DFT results

| Compound | Symmetry | Case | Method | Remark | Conduction-band effective mass [m0] |
|---|---|---|---|---|---|
| Y2C2N4O | C2/c, #15 | +1% biaxial strain in the (001) plane, other dimensions held | PBE | doubtful | 1.86 |
| SnPbSi2O8 | Pmmm, #47 | - | PBE | - | 0.22 |
| Cu2InAlO4 | P-3m1, #164 | - | RPBE | - | 0.51 |
| Mg2ZrTiO6 | Amm2 | - | rSCAN | - | 0.52 |
| rhombohedral BiAlO3 | R3c, #161 | -0.75% biaxial strain in the (0001) plane | r2SCAN | - | 0.37 |
| h-BN | - | +2.4% biaxial strain in the (0001) plane, other dimensions held | rev-vdW-DF2 | - | 0.52 |
| BeCd3O4 | P3m1, #156 | - | PBE | doubtful: the gap is so narrow that the bands may be inverted | 0.08 |
| SnGe3Se4 | Pm, #6 | - | LAK | - | 0.24 |